Calculated properties

| crystal | space group | case | method | result |
|---|---|---|---|---|
| Lu₂Zn₆Th₂O₆S₇ | P4̄m2 | (100) facet | r²SCAN | surface energy 0.76 J/m² |
| Be₂ReO(OH)N₂ | Pmn2₁ | - | r²SCAN+rVV10 | shear modulus 113 GPa; Young's modulus 286 GPa |
| Ir₃Ge₂ | Cmcm | H interstitial defect (Hᵢ) | r²SCAN | binding energy of one added H atom -0.53 eV; volume that one added H atom takes up 3.4 Å³; change of the cell's net moment with one H atom added 0.00 μB |
| Ni₆PdSi | P4/mmm | - | r²SCAN | shear modulus 79 GPa; Young's modulus 210 GPa |
| ZnFe₂(SeO₄)₄ | P1̄ | - | r²SCAN+U | shear modulus 11 GPa; Young's modulus 28 GPa |
| AgCuSiSe₃ | Cc | (111) facet | r²SCAN | surface energy 0.33 J/m² |
| Zn₂₁S₂₀ | Cm | neutral Zn vacancy (V_Zn), Zn-rich regime | r²SCAN | defect formation energy 0.53 eV |
| Sc₇Zr₂N₆ | P3̄1m | - | r²SCAN+rVV10 | energy of formation -1.78 eV per atom |
| Rb4Y2CdHfO8 | C2/m | - | r²SCAN+rVV10 | net moment 0.00 μB per atom |
| Lu₂UO₆ | P3̄m1 | - | r²SCAN | calculated band gap 1.88 eV |
| Pd₇B₄ | C2/c | (311̄) facet | r²SCAN | surface energy 1.43 J/m² |
| GeTaF₉ | R3̄ | - | r²SCAN+D4 | volume 13.0 Å³ per atom |
| CuAg₃Zn₂ | C2/m | (112̄) facet | r²SCAN | surface energy 0.99 J/m² |
| Ca2CuGa3P4 | R3m | - | r²SCAN | shear modulus 55 GPa; Young's modulus 132 GPa |
| Hf2HgBBi2 | C2/m | - | GGA-PBEsol | shear modulus 19 GPa; Young's modulus 51 GPa |
| NaGeB3 | Amm2 | - | r²SCAN+rVV10 | calculated least direct gap 0.73 eV |